- Fe-Pd-Ni compound Fe₂Pd₃Ni₃ (Pmmm), ε_biax = -2% in the (001) plane: LDA density of electronic states g(E) within roughly 0.2 eV on either side of the Fermi level 0.875 states/eV per atom, spin polarisation near the Fermi level -62.34 %, maximum local spin moment 2.984 μB, MAE (positive for easy axis) 0.047 meV/atom, magnetocrystalline anisotropy energy density (positive for an easy axis) 0.636 MJ/m³, orbital contribution to the magnetic moment of the most magnetic element 0.064 μB
- Ni-Al-Ag-Cu compound Ni₁₂AlAgCu₂ (P1̄), +3% (010) biaxial strain, out-of-plane dimension fixed: MACE-MPA-0 (machine-learned potential) E(ε) − E(0) 22.77 meV/atom, direction-averaged in-plane stress σ_ip (positive for tension) 9.764 GPa
- BiScO3 (R3m): r2SCAN m_e* 0.34 m_e
- Au₂SnSb (gold tin antimonide) (P4/mmm), uniaxial strain ε = +1.6% along [110]: revTPSS density of electronic states g(E) within roughly 0.2 eV on either side of the Fermi level 0.449 states/eV per atom, Fermi velocity averaged over the Fermi surface 11.25 10⁵ m/s, E(ε) − E(0) 2.943 meV/atom, σ (uniaxial, tension positive) 2.765 GPa